Formula, Symmetry, System, Theory, Remark, Phonon-limited resistivity at 300 K [μΩ cm]
BaPt₂Zn₃, "P6/mmm, #191", -, PBEsol, -, 17.9
Ta₂NbCN₂, "Pm, #6", -, PBEsol, -, 23.8
Sr₂GaSn, "Amm2, #38", -, PBEsol, doubtful, 71.1
L12 PtPd₃, -, -, PBEsol, -, 8.8
Ni2AuIn2, P3m1, -, PBEsol, -, 9.7
TaRh, Pnma, -, r2SCAN, -, 46.4
RhGa, Pm-3m, on the lattice of CoGa, r2SCAN, -, 5.5
ScZrRh₆, "P4/mmm, #123", -, PBEsol, -, 15.9